Simulation summary

EAM (force field) run on Pt3Ni [Pmmm, orthorhombic], (110)-oriented surface, 4.4 Å film finished: specific surface energy = 2.30 J m⁻²
DFT (LDA) run on WP2 [Cmc21, orthorhombic], substitutional S impurity at the P site (4-fold site), 1 in 24 finished: near-Fermi-level density of states (DOS, window half-width ≈ 0.4 eV) = 0.191 states/eV per atom
r2SCAN+rVV10 run on Ni3Al2 [Fdd2], (100) surface, 4.2 Å film finished: specific surface energy = 2.28 J m⁻²
DFT-PBEsol run on Y2HfGa2 [P4/mbm, tetragonal] finished: Voigt–Reuss–Hill shear modulus = 53.92 GPa, Hill Young's modulus EH = 133.1 GPa, elastic stiffness constant C11 = 146.3 GPa, elastic stiffness constant C12 = 54.83 GPa, elastic stiffness constant C13 = 56.92 GPa, elastic stiffness constant C33 = 124.3 GPa
HISS run on MnFeGe [Pnma, orthorhombic], (100)-oriented surface, 12.8 Å film finished: electron work function = 3.42 eV
DFT (r2SCAN) run on Mg3Cd3S4Te2 [Pm, monoclinic], neutral antisite Cd on the Mg sublattice (site 1 of 3), 48-atom cell, from the pure elements finished: defect formation energy = 1.42 eV
DFT-PBEsol run on tetragonal Mg2TiO4, substitutional Bi impurity at the Mg site (6-fold site), 1 in 8 finished: M_tot per cell = 0.999 μ_B, highest spin moment of any atom = 0.364 μ_B
DFT (r2SCAN) run on MnGeSe4 [P2/m, monoclinic], 2D form, 1 layer finished: near-Fermi-level density of states (DOS, window half-width ≈ 0.2 eV) = 0.174 states/eV per atom, spin polarization near the Fermi level = 0.56 %, highest spin moment of any atom = 3.204 μ_B